When an O vacancy holding one H (charge 0; as H on metal; the missing O was bonded to 2 Ga and 2 Zn; nearest metals Zn at 1.9 Å, Ga at 2.0 Å, Zn at 2.4 Å, Ga at 2.4 Å and Zn at 3.4 Å) in amorphous Ga-Zn-O with Ga:Zn = 2:1 is calculated with LAK on r²SCAN geometries (remark: not checked against measurements; a learned potential made the glass; it may ionize in a larger cell; this form is never the stable one in HSE06), the square root of the second central moment of the full EPR spectrum due to In, Ga and H hyperfine interactions is 118.0 mT, the rms width of the whole ESR spectrum from In, Ga and H hyperfine coupling with the dominant nucleus omitted is 9.9 mT and the participation ratio (PR) of the spin density as a fraction of a roughly 170-atom cell is 0.037.